* thermal ALD cycle MoCl4/purge/O2/purge/H2/purge for Mo growth on Mo(321), doses: 10 Pa for 2 s then 100 Pa for 10 s then 100 Pa for 10 s, with 5 s purges: a mean-field microkinetic model on r2SCAN+rVV10//rev-vdW-DF2 (worse than guessing on published processes) (remark: this model missed its lab check; every site acts as a step edge in the model; saturation is unsure, as dense layers rebuild the surface; no growth of Mo; that may be false, as this functional puts deposition too far uphill) net growth per cycle of molybdenum at a deposition temperature of 300 °C 0.00 atoms/nm², net growth per cycle of molybdenum at a deposition temperature of 400 °C 0.00 atoms/nm²